Computed values

Crystal	Symmetry	System	Method	Result
Ag2CoAl	P3m1, no. 156	at p = 2.5 GPa	r²SCAN	unit-cell edge length a 2.810 Å; lattice parameter c 8.635 Å; crystal density 8.482 g/cm3; avg. NN distance rNN 2.581 Å; average of the 3 shortest interatomic distances from the Co site 2.430 Å
SrMn2Ge2O8	P1, no. 1	-	PBE+U	unit-cell edge length a 5.222 Å; unit-cell parameter b 5.279 Å; lattice parameter c 7.955 Å
ordered Hf0.5Ti0.5N	Pmmn, no. 59	-1% (001) biaxial strain	PBE	unit-cell edge length a 3.099 Å; unit-cell parameter b 4.375 Å; lattice parameter c 6.277 Å; crystal density 9.925 g/cm3; avg. NN distance rNN 2.159 Å; smallest first-neighbour distance of nitrogen 2.129 Å
WMo	R-3m	at 6 GPa	PBEsol	unit-cell edge length a 2.946 Å; lattice parameter c 12.46 Å; crystal density 14.88 g/cm3; avg. NN distance rNN 2.684 Å
Al2AsSb	P-4m2	-2% biaxial strain in the (001) plane	PBE	unit-cell edge length a 4.147 Å; lattice parameter c 6.091 Å; crystal density 3.973 g/cm3; avg. NN distance rNN 2.541 Å; smallest first-neighbour distance of arsenic 2.507 Å; longest center-to-vertex distance in the As coordination polyhedron 2.507 Å
SrPdGa3	Cmcm, no. 63	+3% [100] uniaxial strain	r²SCAN	unit-cell edge length a 6.622 Å; unit-cell parameter b 10.36 Å; lattice parameter c 5.947 Å; crystal density 6.567 g/cm3; avg. NN distance rNN 2.676 Å; smallest first-neighbour distance of palladium 2.526 Å
BaSrHf2O6	P4/mmm, no. 123	-	PBE	unit-cell edge length a 5.919 Å; lattice parameter c 4.184 Å; crystal density 7.679 g/cm3; avg. NN distance rNN 2.264 Å
SnO (tin monoxide)	-	2D sheet	r²SCAN	unit-cell edge length a 3.773 Å; avg. NN distance rNN 2.220 Å; z_max − z_min of the atomic positions 2.342 Å; smallest first-neighbour distance of oxygen 2.220 Å; longest center-to-vertex distance in the O coordination polyhedron 2.220 Å